Calculated properties

formula; symmetry; system; method; remark; result
Ag3SF; #146; -; PBEsol; doubtful; "average ε∞ 8.211; zero-frequency electronic refractive index (directional average) 2.865"
Pd2Pt2Al; C2/m; -; LDA+SOC; -; calculated band-gap energy 0.0 eV
Ca2NI; P63/mmc; +1% biaxial strain in the (10-10) plane; r2SCAN; -; "strain energy Es 1.611 meV atom⁻¹; mean in-plane stress σ∥ (positive = tensile) 1.114 GPa"
CsPdI3; C2/m; -; PBEsol; doubtful; "average ε∞ 5.278; zero-frequency electronic refractive index (directional average) 2.297"
BaPdInSi2; #107; -; SevenNet-l3i5 (machine-learned potential); without LO-TO splitting; ω_max(Γ) 253 cm-1
ScRuGa; Cmcm; -; r2SCAN; -; "density ρ 7.140 g cm⁻³; average nearest-neighbor distance ⟨dNN⟩ 2.578 Å; a-axis length 4.326 Å; lattice constant b 10.46 Å; unit cell dimension c 4.436 Å; average Sc-site bond length (14 nearest neighbors) 3.010 Å"
MnZnP2O7; #5; -; PBEsol; -; atomic volume 11 Å³ per atom
CsSn4Bi3; #123; -; PET-MAD-S 1.6 (machine-learned potential); doubtful: it relaxed to a cell whose proportions differ from the given one's by over 8%; atomic volume 39 Å³ per atom
TaNbPt2Pd8; #12; -; MACE-MPA-0 (machine-learned potential); -; "transverse elastic wave velocity in the polycrystal 2.443 km/s; Debye temperature (elastic) 325.4 K"
Cs2PbF6; P-3m1; at 1.5 GPa; PET-MAD-S 1.6 (machine-learned potential); -; atomic volume 19 Å³ per atom
AgSnSb; #216; -; PBEsol; without LO-TO splitting; ω_max(Γ) 112 cm-1
InAlBP3; #156; -; MACE-MPA-0 (machine-learned potential); -; bulk modulus B 85 GPa
RhCu; #99; -; PET-OMat-S (machine-learned potential); -; "GH 77.86 GPa; Young's modulus E in the Hill approximation 204.5 GPa; stiffness matrix element C11 289.6 GPa; stiffness matrix element C12 124.6 GPa; stiffness matrix element C13 152.7 GPa; stiffness matrix element C33 213.2 GPa"
delafossite copper(I) aluminate; #166; -; DSH; -; calculated band-gap energy 4.2 eV
B2NP; #115; external pressure of 2 GPa; r2SCAN; -; dilatation ΔV/V -0.823 %
LaPtAlSi2; #107; -; PBEsol; -; heat of formation -0.9 eV per atom
TiIr3; #221; lattice parameters set to TiNi3 values; PBEsol+SOC; -; near-Fermi-level density of states (DOS, window half-width ≈ 0.2 eV) 0.469 states/eV per atom
TlCdRhCl6; P312; +1% biaxial strain in the (10-10) plane; SCAN+rVV10; -; atomic volume 28 Å³ per atom
aluminium niobate (AlNbO4); #216; -; HSE06; -; electron effective mass m* 0.69 mₑ
NbPt3; #221; -; WC; without LO-TO splitting; ω_max(Γ) 168 cm-1
low-pressure magnesium boronitride; -; -1.5% isotropic strain within the (0001) plane; r2SCAN; -; lowest Γ-point phonon frequency excluding acoustic modes (imaginary reported as negative) 52.79 cm-1
Sn3PbSi; #160; -; r2SCAN; without LO-TO splitting; ω_max(Γ) 321 cm-1
B31 nickel monosilicide; -; uniaxial [001] strain of -1%; PBEsol; -; "total EPC strength λ 0.203; 300 K electron mean free path 15.94 nm"
Pb3Ga2O6; #139; -; HSE06; -; lowest Γ-point phonon frequency excluding acoustic modes (imaginary reported as negative) -97.75 cm-1